First-principles data

HSE06 (relaxed in HSE06) run on H at an interstitial site in amorphous In-Ga-Zn oxide (In:Ga:Zn = 2:3:1 at. ratio), 174-atom sample no. 3 (remark: a learned potential made the glass; the activation energy is too high, to judge by measurements) finished: long-range migration barrier from the deepest site (charge +1) = 1.28 eV
BEEF-vdW on rescaled rev-vdW-DF2 geometries run on subsurface interstitial F under the Si-terminated CoSi2(111) surface, the most weakly bound atom of an adsorbed layer of 4.0 F atoms/nm² (2 per cell), with the others left on the surface, most stable site up to 2.58 Å deep (remark: the same calculation in rev-vdW-DF2 missed its lab check on pure metals; the thin clean slab is slightly more stable with its upper planes slid; metastable, as a structure with a displaced host atom lies lower) finished: energy relative to F on the surface = 3.68 eV